Simulation summary

molybdenum (Mo) [Im-3m, no. 229], freestanding 0.73-nm-thick (111)-oriented thin film, slab of 8 atomic layers, ordered Cl adlayer (5.8 atoms/nm²) on the top surface, 300 K, transport along [10-1] | RPBE on rescaled r²SCAN geometries (remark: not checked against measurements) | ballistic-limit G/W (chemical potential shift Δμ = -0.2 eV): 5.82 G₀/nm | ballistic-limit G/W (chemical potential shift Δμ = -0.1 eV): 6.10 G₀/nm | ballistic-limit G/W (chemical potential shift Δμ = +0.1 eV): 4.67 G₀/nm | ballistic-limit G/W (chemical potential shift Δμ = +0.2 eV): 2.99 G₀/nm
ruthenium metal (Ru) [P63/mmc, no. 194], glide on (10-10) with slip vector 1/3[-12-10], 2% in-plane biaxial tension (strain) | DFT (r2SCAN) (remark: not checked against measurements) | unstable stacking energy, atoms relaxed laterally as well as along the fault normal: 1196 mJ/m² | normalised shear displacement at the peak of the γ-line, relaxed laterally and along the normal: 0.34
the reaction SiH4* → SiH3* + H* on Ni/Si-terminated NiSi(111) precovered with 1.3 (Cp) per nm², 1.54 nm² cell | optB88-vdW//rev-vdW-DF2 (remark: not checked against measurements; an adsorbed state may be short-lived) | ΔE of reaction with adsorbates at infinite separation: -1.27 eV
SiMe3(NHSiMe3) adsorbed on Si(100)-(2×1), with one H on each dimer atom, associative (non-dissociative) adsorption at 0.85 nm⁻² | ωB97M-V//r²SCAN+rVV10 (remark: not checked against measurements) | adsorption energy E_ads (negative = exothermic): -0.60 eV
amorphous SiO2 with 4.1 OH per nm², reaction O-[C6H15Si]* + MoO2Cl2 → O-MoOCl2(O[C6H15Si])* at a full inhibitor layer of butyl(dimethylamino)dimethylsilane (bound by SiMe2(nBu)(NMe2) + H* → SiC6H15* + C2H7N; 2.1 per nm²), 1.45 nm² cell | r²SCAN+rVV10 (remark: one patch of a glass that a learned potential made; the slab has a lower form) | TS Si···O distance, shorter reacting contact: 2.05 Å | larger reactive Si-O separation at the transition state: 2.12 Å | dTS(Mo–O), reacting atoms: 2.19 Å
amorphous oxide with a metal composition of In:Ga:Zn = 2:3:1, Ga atom (bonded to 4 O; 3.76 Å from the defect) at interstitial H (charge -1; as a hydroxyl; nearest metals Ga at 2.5 Å, In at 2.5 Å, Ga at 2.6 Å, Ga at 3.0 Å and Ga at 3.0 Å) | DFT (r2SCAN) (remark: such values missed their lab check; a learned potential made the glass; it may ionize in a larger cell; metals trap two of the electrons, and in HSE06 such forms are almost never as stable as charge +1) | ⁷¹Ga quadrupolar coupling constant C_Q: 11.1 MHz | EFG asymmetry parameter η: 0.44
amorphous InGaZnO4 (a-InGaZnO4), O atom (bonded to 2 In, 1 Ga and 1 Zn at 1.94 to 2.31 Å), pristine, quenched model 1 | HSE06 on r²SCAN geometries (remark: such values missed their lab check; a learned potential made the glass) | ¹⁷O quadrupolar coupling constant C_Q: 1.71 MHz
Ti(CH3)(a) → Ti(a) + CH3(a) on the Al3Ti(110) surface terminated by Al | optB88-vdW//rev-vdW-DF2 (remark: the same calculation in rev-vdW-DF2 missed its lab check) | activation barrier relative to the adsorbed reactant: 0.93 eV
Ag_Pt defect 1.0 Å beneath the Si-terminated (011) surface of PtSi, cell edges b₀ < a₀ < c₀, Ag sits off the site in the optimized structure | r²SCAN+rVV10 on rescaled rev-vdW-DF2 geometries (remark: the same calculation in rev-vdW-DF2 missed its lab check on pure metals) | E_sub (Ag replacing Pt, solid Ag and Pt as references): 1.93 eV | E_segr from a like site at 4.0 Å depth to this site (negative if exothermic): -0.41 eV
one F atom on free-standing monolayer h-BN with a divacancy | r²SCAN+rVV10 (remark: not checked against measurements; roughly relaxed, and needn't be a minimum or a saddle) | energy relative to the free atom (held at the neck of the widest channel): -5.03 eV
pristine (100) surface of TiN, RuO4 adsorbed on a full inhibitor layer of benzotriazole (bound by benzotriazole → C6H4N3* + ½ H2; 5.0 per nm²), 1.78 nm² supercell, gas pressure 10 Pa | transition-state theory on optB88-vdW//r²SCAN+rVV10 (remark: not checked against measurements; it binds more strongly between the inhibitors; the adsorbed precursor is ionized, so this holds only at about one per cell; with estimated vibrations) | log10 of the fractional coverage of physisorbed or chemisorbed intact molecules in equilibrium with the gas at 250 °C, not counting reactions: -4.3
amorphous In-Ga-Zn oxide (In:Ga:Zn = 5:1:3), Ga atom (bonded to 4 O; 3.77 Å from the defect) at interstitial H (charge -1; as a hydroxyl; nearest metals Zn at 2.5 Å, Zn at 2.6 Å, Zn at 2.6 Å, In at 2.9 Å and In at 2.9 Å) | DFT (r2SCAN) (remark: not checked against measurements; a learned potential made the glass; metals trap two of the electrons, and in HSE06 such forms are almost never as stable as charge +1; includes a lasting rearrangement of the glass; without the cell's charged background, about 0.2 eV higher per unit of positive charge; with the core hole its sign may differ) | initial-state Ga 1s core-level binding energy shift relative to the Ga average in the defect-free film: -0.67 eV | initial-state gallium 1s core-electron binding energy minus that of the same atom without the defect: -0.13 eV
NH2/NH-terminated amorphous Si3N4 (4.3 NH2/nm², 4.3 NH/nm²), reaction N-H* + Ru(dmbd)(CO)3 → N-Ru(CO)3(dmbd·H)* (Ru(dmbd)(CO)3 = tricarbonyl(2,3-dimethylbutadiene)ruthenium), 1.16 nm² supercell, gas pressure 10 Pa | transition-state theory on rev-vdW-DF2//r²SCAN+rVV10 (remark: this method missed its lab check on sticking probabilities; a lower path may exist; its edge-sharing tetrahedra may be unusually reactive; one patch of a glass that a learned potential made; the product can fall back, so it assumes a further step that takes 1 s; the slab has a lower form; with estimated vibrations) | log10 of the net rate per site in s⁻¹ at 150 °C, ignoring competing reactions: -21.2 | log10 of the net rate per site in s⁻¹ at 250 °C, ignoring competing reactions: -19.8 | log10 of the net rate per site in s⁻¹ at 350 °C, ignoring competing reactions: -18.7 | log10 of the net rate per site in s⁻¹ at 450 °C, ignoring competing reactions: -18.0
indium(III) phosphide (InP), Cu replacing In, most stable geometry for each charge state | hybrid DFT (HSE06) | formation enthalpy change ΔHf of the defect (q = -2, EF = E_VBM) at -1.5% hydrostatic volumetric strain: -107 meV | formation enthalpy change ΔHf of the defect (q = -2, EF = E_VBM) at +1.5% hydrostatic volumetric strain: 98 meV | strain-induced change in formation energy of the defect in charge state -2 with the Fermi level at the valence band maximum, most favourable orientation, (001) biaxial strain of -2%: -286 meV | strain-induced change in formation energy of the defect in charge state -2 with the Fermi level at the valence band maximum, most favourable orientation, (001) biaxial strain of +2%: -136 meV | change in defect formation energy at -1% strain under uniaxial stress along [110] for charge state -2, most favorable orientation, Fermi level at the VBM: -135 meV | change in defect formation energy at +1% strain under uniaxial stress along [110] for charge state -2, most favorable orientation, Fermi level at the VBM: -34 meV
Al(CH3)BrCl adsorbed on Al-terminated Al3Ta(110) | RPBE//rev-vdW-DF2 (remark: the same calculation in rev-vdW-DF2 missed its lab check) | E_ads (negative if bound): -1.17 eV | formation energy w.r.t. Al(s) + HBr(g) + CH4(g) + HCl(g) + H2(g): -2.59 eV
m-hafnium dioxide, complex of C replacing O and C replacing O, charge -1, spin 1/2, on the O site with 4 Hf at a mean 2.20 Å and the O site with 3 Hf at a mean 2.08 Å, about C1 symmetry, nucleus: Hf with 6 O at 2.07 to 2.27 Å and 1 C at 2.35 Å, 3.7 Å from the atom with the most spin | hybrid DFT (HSE06) (remark: hardly checked against measurements for such a metal; the orbital term is left out, and may be large; the isotropic part lacks core polarization) | isotropic hyperfine coupling constant of ¹⁷⁷Hf: 20.9 MHz | ¹⁷⁷Hf anisotropic hyperfine parameter b (A∥ = a + 2b): 4.20 MHz
amorphous oxide of In and Zn in the atomic ratio 1:1, In atom (bonded to 6 O; 3.64 Å from the defect) at interstitial H (charge -1; as a hydroxyl; nearest metals Zn at 2.0 Å, In at 2.4 Å, In at 2.7 Å, In at 2.7 Å and In at 3.0 Å) | HSE06 on r²SCAN geometries (remark: such values missed their lab check, which had only other elements; a learned potential made the glass; metals trap two of the electrons, and in HSE06 such forms are almost never as stable as charge +1) | ¹¹⁵In C_Q: -128 MHz
In2O3 (cubic, Ia-3) with a substitutional Cl content of 9.5×10²⁰/cm³ (2.08% of O lattice sites), neutral dopants in a periodic supercell, undoped r2SCAN lattice parameters, without SOC | DFT (r2SCAN) (remark: not checked against measurements) | EF relative to the CB edge (undoped host, equal number of excess electrons, jellium countercharge): 1.212 eV
ruthenium monosilicide (RuSi) [Pm-3m, no. 221], interstitial O diffusion, p(H2O) = p(H2) = 1 bar, assuming a dilute solution and no compound formation | r²SCAN+rVV10 + harmonic transition-state theory on rescaled r²SCAN geometries and vibrations (remark: not checked against measurements; reaching this path from the most stable site may cost more) | log10 P (permeability in atoms/m/s, T = 100 °C): -40.3 | log10 P (permeability in atoms/m/s, T = 400 °C): -13.2 | log10 P (permeability in atoms/m/s, T = 800 °C): -0.5
4H-carborundum, S replacing Si, most stable geometry for each charge state | DFT (r2SCAN) (remark: the same atoms are lower as another defect; not checked against measurements) | lowest principal elastic dipole moment at charge +1 and EF = Ev (positive sign: defect expands the lattice): -5.3 eV | elastic dipole tensor, middle principal component, q = +1, EF at VBM, positive if the defect expands the lattice: 0.8 eV | largest eigenvalue of the defect force-dipole tensor at charge +1, with the Fermi level at the valence band edge (positive when the defect expands the lattice): 12.9 eV
a free-standing (101) film of 12 cation layers cut from polar orthorhombic (Pca21) ZrO2, polar axis c, with 3 H2O taken up on each face and 1 × (H⁺ taken off on the positive face and H⁺ added on the negative face) per 37 Å² cell | r²SCAN+rVV10 (remark: not checked against measurements) | ECoN in cation layer 1 (numbered from the positive face of the polarization): 6.0 | ECoN in cation layer 2 (numbered from the positive face of the polarization): 7.0 | ECoN in cation layer 3 (numbered from the positive face of the polarization): 6.8 | ECoN in cation layer 4 (numbered from the positive face of the polarization): 6.8 | ECoN in cation layer 5 (numbered from the positive face of the polarization): 6.8 | ECoN in cation layer 6 (numbered from the positive face of the polarization): 6.8
gaseous Ru(cyclo[C(CH(CH3)2)CHCHC(CH2)CHCH])(chd), chd: 1,3-cyclohexadiene | ωB97M-V//ωB97X-D3(BJ) | multiplicity of the electronic ground state: 2
one nitrogen atom incorporated on the molybdenum sublattice of tetragonal MoSi2 at 1.1 Å below the silicon-terminated (112) face, N does not stay on-site when relaxed | rev-vdW-DF2 | N z-coordinate relative to the top atoms of the clean slab (positive towards vacuum): -0.22 Å | off-center displacement of N: 1.61 Å | nearest-neighbor N–Si distance: 1.75 Å | Bader charge of the nitrogen atom: -2.18 e | maximum atomic displacement d_max in the host: 0.86 Å
tantalum mononitride (TaN) [P-6m2, no. 187], freestanding 1.78-nm-thick (10-10)-oriented thin film, 14 atomic layers thick, inequivalent surfaces, Ta termination on top, current in the [1-210] direction at 300 K | PBEsol on rescaled r²SCAN geometries (remark: not checked against measurements) | Sharvin conductance per unit width: 9.98 G₀/nm | specific ballistic conductance Gb/A: 0.437 ×10¹⁵ S/m² | per-area ballistic conductance ratio (G/A)/(G/A)_bulk: 9.40 | conductivity relative to bulk at the same constant relaxation time: 9.33
β-gallia [C2/m, no. 12], complex of a Ga vacancy defect and interstitial H, charge -1, spin 1/2, on the Ga site with 4 O at a mean 1.84 Å, about Cs symmetry, nucleus: Ga with 6 O at 1.92 to 2.09 Å, 1.98 Å from the atom with the most spin, mean of 2 alike | DD-PBE0 on HSE06 geometries (remark: the isotropic part lacks core polarization) | ⁶⁹Ga isotropic hyperfine coupling: -84.5 MHz | axial hyperfine coupling constant b of ⁶⁹Ga (with A∥ = a + 2b): -0.73 MHz
the reaction Al(C2H5)* + H* → Al* + C2H6* on Al/Sc-terminated Al3Sc(111) | RPBE//rev-vdW-DF2 | ETS − EIS, with the reactants adsorbed separately as the initial state: 2.02 eV
gaseous IrOBr2⁺, singlet, cation of: dibromooxoiridium | ωB97X-D3(BJ) | mode 1 harmonic frequency (6 modes sorted low to high): 94 cm^-1 | mode 2 harmonic frequency (6 modes sorted low to high): 149 cm^-1 | mode 3 harmonic frequency (6 modes sorted low to high): 170 cm^-1 | mode 4 harmonic frequency (6 modes sorted low to high): 321 cm^-1 | mode 5 harmonic frequency (6 modes sorted low to high): 326 cm^-1 | mode 6 harmonic frequency (6 modes sorted low to high): 1151 cm^-1
amorphous oxide with a metal composition of In:Ga:Zn = 1:2:1, Ga atom (bonded to 4 O; 3.16 Å from the defect) at an O vacancy holding one H (charge -1; as H on metal; the missing O was bonded to 1 In, 1 Ga and 1 Zn; nearest metals In at 2.0 Å, Zn at 2.1 Å, Ga at 2.6 Å, Ga at 3.2 Å and Zn at 3.5 Å) | DFT (r2SCAN) (remark: not checked against measurements; a learned potential made the glass; metals trap two of the electrons, and in HSE06 such forms are almost never as stable as charge +1; includes a lasting rearrangement of the glass; without the cell's charged background, about 0.2 eV higher per unit of positive charge; with the core hole its sign may differ) | initial-state Ga 1s core-level binding energy shift relative to the Ga average in the defect-free film: 0.11 eV | initial-state gallium 1s core-electron binding energy minus that of the same atom without the defect: 0.21 eV
amorphous In2O3 (a-In2O3), O atom (bonded to 4 In; 3.37 Å from the defect) at an O vacancy holding one H (charge +1; as H on metal; the missing O was bonded to 3 In; nearest metals In at 2.2 Å, In at 2.2 Å, In at 2.3 Å, In at 3.8 Å and In at 3.8 Å) | DFT (r2SCAN) (remark: not checked against measurements; a learned potential made the glass; without the cell's charged background, about 0.2 eV higher per unit of positive charge; with the core hole its sign may differ) | initial-state O 1s core-level binding energy shift relative to the O average in the defect-free film: 0.47 eV | initial-state oxygen 1s core-electron binding energy minus that of the same atom without the defect: 0.08 eV
reaction Al(C2H5)(dmap)* → Al(C2H5)* + dmap* on Al-terminated θ-CuAl2(001), dmap: 1-dimethylamino-2-propoxide | harmonic transition-state theory on r²SCAN+rVV10//rev-vdW-DF2 (remark: the same calculation in rev-vdW-DF2 missed its lab check on barriers; DFT didn't follow the whole path) | log10 of the forward rate constant in s⁻¹ at 200 °C: 0.1 | log10 of the forward rate constant in s⁻¹ at 300 °C: 2.3 | log10 of the forward rate constant in s⁻¹ at 400 °C: 3.9 | log10 kb (s⁻¹ per site, unit coverages) at 300 °C: 1.5
wurtzite GaN [P63mc], Al on Ga's site, neutral, 1e20 defects/cm³ | PBEsol (partly with r²SCAN force constants) + T-matrix and Boltzmann transport (remark: the same calculation in r2SCAN missed its lab check) | mean defect-induced phonon scattering rate at 1 THz: 0.019 ns⁻¹ | mean defect-induced phonon scattering rate at 1.5 THz: 0.095 ns⁻¹ | mean defect-induced phonon scattering rate at 2 THz: 0.30 ns⁻¹ | mean defect-induced phonon scattering rate at 3 THz: 1.6 ns⁻¹ | mean defect-induced phonon scattering rate at 4 THz: 6.1 ns⁻¹ | mean defect-induced phonon scattering rate at 6 THz: 42 ns⁻¹
adsorbate-free Rh(111), surface Rh atom (bonded to 9 Rh, and to Cl of the adsorbate; level with the adsorbate-free surface's top heavy atom; one of 2 alike) beside reacted AlCl3 (split into AlCl2 (on Rh) and Cl (on Rh)), coverage 1.01 × 10¹⁴ cm⁻² | r²SCAN+rVV10 (remark: other products may be lower) | d_min(Rh–Rh): 2.62 Å | longest Rh–Rh bond length: 2.76 Å | r(Rh_surf–Cl_ads): 2.42 Å